## Sn2Ge2S3Se3 (C2/m, #12)
rev-vdW-DF2 results
mean distance from the Sn site to its 6 nearest neighbours: 2.740 Å

## SnSi3O8 (C2/m, #12)
r2SCAN results
mean distance from the Sn site to its 6 nearest neighbours: 2.009 Å

## Sn4SSeTe2 (Pm, #6)
r²SCAN+rVV10 results
mean distance from the Sn site to its 6 nearest neighbours: 3.117 Å

## SnHfSi2O8 (P2, #3)
r2SCAN results
mean distance from the Sn site to its 6 nearest neighbours: 2.047 Å

## Ca2SnTeO6 (C2/m)
PBE results
mean distance from the Sn site to its 6 nearest neighbours: 2.107 Å

## SnHfO4 (P2/c, #13)
r2SCAN results
mean distance from the Sn site to its 6 nearest neighbours: 2.076 Å

## TaSnS4 (P2/m)
PBE+D3(BJ) results
mean distance from the Sn site to its 6 nearest neighbours: 2.611 Å

## Zr3SnS2Se6 (Pm, #6)
PBE+D3(BJ) results
mean distance from the Sn site to its 6 nearest neighbours: 2.688 Å

## SnPtS2Se2 (C2/m)
PBE+D3(BJ) results
mean distance from the Sn site to its 6 nearest neighbours: 2.629 Å

## Sn3S2Se4 (C2/m)
PBE+D3(BJ) results
mean distance from the Sn site to its 6 nearest neighbours: 2.682 Å

## Sn2ZrHfO8 (C2/m, #12)
PBE results
mean distance from the Sn site to its 6 nearest neighbours: 2.102 Å

## NbSnS2Se2 (Cm)
PBE+D3(BJ) results
mean distance from the Sn site to its 6 nearest neighbours: 2.814 Å

## SrPbSnTiO6 (I-4)
LDA results
remark: doubtful
mean distance from the Sn site to its 6 nearest neighbours: 2.043 Å

## SnPbAg2S4 (C2/m, #12)
PBE results
mean distance from the Sn site to its 6 nearest neighbours: 2.734 Å

## SnPtS4 (P2/m)
PBE+D3(BJ) results
mean distance from the Sn site to its 6 nearest neighbours: 2.568 Å

## Sn2CaBaO6 (Pm, #6)
LDA results
mean distance from the Sn site to its 6 nearest neighbours: 2.034 Å

## Sn2STe (Cm)
PBEsol results
mean distance from the Sn site to its 6 nearest neighbours: 3.009 Å

## Ge3SnO8 (C2/m, #12)
PBEsol results
mean distance from the Sn site to its 6 nearest neighbours: 2.040 Å

## Sn4SSe6Te (Pm, #6)
PBE+D3(BJ) results
mean distance from the Sn site to its 6 nearest neighbours: 2.745 Å

## Sn2SSe (C2/m, #12)
PBEsol results
mean distance from the Sn site to its 6 nearest neighbours: 2.920 Å

## Sn3S2Se (P2/m, #10)
PBEsol results
mean distance from the Sn site to its 6 nearest neighbours: 2.903 Å

## SnZrSe4 (P2/m, #10)
PBE+D3(BJ) results
mean distance from the Sn site to its 6 nearest neighbours: 2.740 Å

## WSnS3Se (Pm)
PBE+D3(BJ) results
mean distance from the Sn site to its 6 nearest neighbours: 2.720 Å

## SnPdSe4 (P2/m)
rev-vdW-DF2 results
mean distance from the Sn site to its 6 nearest neighbours: 2.742 Å